α-cristobalite SiO2(101) surface with 4.9 single silanol groups per nm², O atom (in C2CoNO3; bonded to C; one of 2 alike) of the adsorbed product of the step Co(CO)3(NO) → Co(CO)2(NO)* + CO, coverage 0.61 per nm² by r2SCAN+rVV10 (remark: the product may have lower forms) → bond length O-C 1.14 Å, height above the adsorbate-free surface's top heavy atom 3.7 Å
monoclinic HfO2 (P21/c), hafnium-site niobium neighboring interstitial oxygen, charge 0, spin 1/2, about C1 symmetry, nucleus: O with 1 O at 2.03 Å and 3 Hf at 2.08 to 2.20 Å, 2.03 Å from the atom with the most spin by HSE06 hybrid DFT (remark: this charge is never the stable one) → isotropic ¹⁷O hyperfine coupling a -51.7 MHz, axial ¹⁷O hyperfine coupling b (A∥ = a + 2b) -65.8 MHz, quadrupole coupling eQVzz/h of ¹⁷O -4.07 MHz, field-gradient asymmetry η 0.34, net spin on the atom (in its Voronoi cell) 0.387 electrons, net s spin on the atom (in its PAW sphere) 0.009 electrons